a search for surface states (r2SCAN) gives ordered CuIn0.5Al0.5S2 [I-4] (remark: may differ on a face or cut of like energy) a calculated extent of unoccupied surface states into the band gap of 0.00 eV, a calculated energy by which filled surface states extend into the bandgap of 0.00 eV and a calculated energy range of the band gap covered by surface states of 0.00 eV.
the study of doping limits (r2SCAN, against HSE06's band edges) gives MgAg2GeSe2S2 [C2] an upper limit of the Fermi level under n-type doping, measured down from the CBM of 0.47 eV, a p-type doping limit relative to the valence band maximum of 0.03 eV and a higher of the two doping limits, each measured into the gap from its band edge of 0.47 eV.
r2SCAN gives a (110)-oriented surface of Pd6Si [Cmcm] a specific surface energy of 1.46 J/m².
r2SCAN predicts that a (10-10)-oriented surface of Nb5Si3B [P63/mcm] (remark: on (10−10), with the saddle 0.43 eV below the gas) has a H2O dissociation barrier starting from the gas-phase molecule at the r2SCAN level of 0.00 eV.
LDA predicts that Sc2AsS [R-3m] has a crystal density of 4.57 g cm⁻³, an E_compound − E_competing phases of 7 meV per atom and an electronic density of states at the Fermi level N(E_F) of 0.37 per eV per atom.
r2SCAN predicts that BeAlSiO5H [P21/c] has an E_f of -2.79 eV atom⁻¹. Experiment gives it a formation enthalpy of -2533 kJ/mol (euclase, 298 K).
r2SCAN+rVV10 gives Bi8Ge7TcTe20 [P1] an E_f of -0.12 eV atom⁻¹.
r2SCAN predicts that a (111)-oriented surface of τ-Co20Ti3B6 (remark: on the TiB3 side of (111), O next to Ti, H to Co and Ti) has a r²SCAN barrier height ΔE‡ for dissociating adsorbed H2O of 0.49 eV and an E_TS(H2O dissociation, r²SCAN) of -0.698 eV.